Formula, Symmetry, System, Method, Remark, Result
alpha-Al₂O₃, R3̄c, "La_Al–Zr_Al center, spin-1 center in the -1 charge state, symmetry close to C1", r2SCAN on HSE06 geometries, -, net unpaired spin on all aluminum atoms combined 0.06 electrons; net unpaired spin on all lanthanum atoms combined 0.32 electrons; net unpaired spin on all oxygen atoms combined 0.53 electrons; net unpaired spin on all zirconium atoms combined 1.09 electrons
"protolysis transition state (NbF₅ + CH₃C(O)OH → Nb(CH₃C(O)O)F₄ + HF, gas phase)", -, on the singlet potential energy surface, ωB97X-D3(BJ), -, incipient H–F bond distance 0.98 Å; Mayer bond index for the forming H-F bond 0.82
gaseous TiCpCl3, -, name: trichloro(cyclopentadienyl)titanium, G0W0@ωB97X-D3(BJ)//ωB97X-D3(BJ), not checked against measurements, "electron binding energy of occupied level 7, numbered downward from the highest with degenerate levels taken together 14.3 eV; electron binding energy of occupied level 8, numbered downward from the highest with degenerate levels taken together 14.6 eV; electron binding energy of occupied level 9, numbered downward from the highest with degenerate levels taken together 14.9 eV; electron binding energy of occupied level 10, numbered downward from the highest with degenerate levels taken together 18.6 eV; electron binding energy of occupied level 11, numbered downward from the highest with degenerate levels taken together 19.1 eV; electron binding energy of occupied level 12, numbered downward from the highest with degenerate levels taken together 23.7 eV"
a shorted capacitor of polar (Pca21) HfO2 (111) between Ru(0001) electrodes, -, "6 cation planes thick, hcp Ru strained to fit the film, abrupt single-domain model, polarization counted from cubic fluorite, with 1/2 O removed and 1/2 F added for each outermost cation at its top interface, polarized away from the top interface", RPBE on r2SCAN+rVV10 geometries, the same calculation in HSE06 missed its lab check, n-type Schottky barrier with polarisation pointing away from the interface 1.72 eV; electron Schottky barrier height with polarization pointing toward the interface 2.17 eV; p-type Schottky barrier with polarisation pointing away from the interface 2.83 eV; Schottky barrier for holes ΦBp (P toward the contact) 2.38 eV
amorphous In-Ga-Zn-O (In:Ga:Zn = 10:1:1), -, interstitial H (charge +1), r²SCAN, not checked against measurements; a learned potential made the glass; with the core hole its sign may differ; some sites aren't minima in HSE06; some sites include a lasting rearrangement of the glass, "initial-state O 1s ΔBE scatter (1σ) among 28 sites, each averaged over O within 4 Å of the defect excluding hydroxyl O, relative to the same atoms without the defect 0.07 eV"
amorphous Ga-Zn oxide (Ga:Zn = 1:5), -, "Zn atom (bonded to 4 O; 3.64 Å from the defect) at interstitial H (charge -1; as a hydroxyl; nearest metals Zn at 2.4 Å, Zn at 2.5 Å, Zn at 2.5 Å, Zn at 2.8 Å and Zn at 3.1 Å)", LAK on r2SCAN geometries, "such values missed their lab check; a learned potential made the glass; it may ionize in a larger cell; metals trap two of the electrons, and in HSE06 such forms are almost never as stable as charge +1; the sign means little, as η is near 1", ⁶⁷Zn NMR quadrupolar coupling parameter C_Q 19.2 MHz
gaseous AsCl2(OtBu), -, name: (tert-butoxy)dichloroarsine, CCSD(T)//ωB97X-D3(BJ), not checked against measurements; the ion is at best metastable, ionization energy (adiabatic) 9.54 eV
zinc-blende GaAs, F-43m, "Te on As's site next to interstitial H, charge 0, C3v symmetry, atom: the defect's H, with 1 Ga as neighbours", r²SCAN, -, largest wavenumber from the one-atom partial Hessian (rest of the lattice frozen) 1696 cm-1; Einstein wavenumber along the intermediate principal axis (all other atoms fixed) 744 cm-1; single-atom vibrational frequency in the softest direction with all other atoms frozen 742 cm-1
gas-phase reaction of W(CO)₅ with HF giving the oxidative-addition product WHF(CO)₅, -, -, PBE0-D3(BJ)//ωB97X-D3(BJ), the same calculation in ωB97M-V missed its lab check on activation energies, activation enthalpy ΔH‡ at 298 K for the singlet pathway from isolated reactants 60.4 kJ/mol
otherwise clean AlAs(110) surface, -, "reaction Cl* + H* → HCl(g) (recombinative desorption) at two bonded surface atoms (Al-Cl and As-H), simulation box cross-sectional area: 1.36 nm2", rev-vdW-DF2//r2SCAN+rVV10, r2SCAN+rVV10 missed its lab check on barriers, "reaction barrier 1.44 eV; reverse barrier from the adsorbed products 0.14 eV; overall barrier Eb (biggest climb from any state to a downstream state, up to and including desorption) 1.66 eV"
4H-SiC, -, "Cl_C–Nᵢ center, lowest formation energy configuration for each q", DD-r2SCAN, not checked against measurements, "P_min (q = 0), lowest principal value of the elastic dipole tensor Pij (P > 0 for expansion) 10.6 eV; intermediate eigenvalue of the elastic dipole tensor in charge state 0 (positive for lattice expansion) 10.6 eV; largest eigenvalue of the defect force-dipole tensor at charge 0 (positive when the defect expands the lattice) 50.9 eV"
amorphous HfO2 on amorphous InGaZnO4, -, O atom (bonded to 1 H at 1.00 Å and 2 Ga at 1.89 to 1.95 Å; bonded to the added H; 3.3 Å into the amorphous InGaZnO4 from the interface) at interstitial H (charge +1; 4.0 Å into the amorphous InGaZnO4 from the interface) in a stack, HSE06 ΔSCF, atoms' shifts narrowly missed their lab check; one small model of the interface, O 1s binding energy shift relative to the average inside the defect-free amorphous InGaZnO₄ 1.48 eV
monoclinic ZrO2, P21/c, "Al on Zr's site next to Ta on Zr's site, charge +1, spin 1/2, about C1 symmetry, nucleus: O with 3 Zr at 2.04 to 2.18 Å, 2.98 Å from the atom with the most spin", r2SCAN on HSE06 geometries, "a lower, rearranged state exists; in a test radical the isotropic part was over 25% off the all-electron value", isotropic hyperfine parameter a for ¹⁷O -4.26 MHz; ¹⁷O dipolar hyperfine coupling T (A∥ = a_iso + 2T) -4.45 MHz
gaseous NiFCl, -, name: chlorofluoronickel, binary-encounter-Bethe (BEB) theory on Hartree-Fock orbitals with an ωB97M-V threshold, not checked against measurements, "kiz (Maxwellian, Te = 2 eV) 6.2e-17 m³/s"
O at an interstitial site in amorphous In-Ga-Zn oxide (In:Ga:Zn = 1:1:4 at. ratio), -, "site that relaxes to a peroxide ion in charge state 0, with one O bonded to Zn at 2.00 Å and In at 2.20 Å and the second O to two Zn at 1.97 and 1.99 Å, EF = E_CBM, μ referenced to ½O₂", r²SCAN, "a learned potential made the glass; not checked against measurements, and a related check on crystals missed; one site in one model", energy of formation for charge state 0 0.52 eV
IrF₆* → IrF₅* + F* on Ir(211) precovered with 3.7 Si/nm², -, slab area 1.09 × 10⁻¹⁴ cm² per cell, r2SCAN+rVV10//rev-vdW-DF2, the same calculation in rev-vdW-DF2 missed its lab check on clean surfaces' barriers; it may split as it lands; further bonds break past the saddle, energy barrier for the surface reaction from the adsorbed initial state 0.02 eV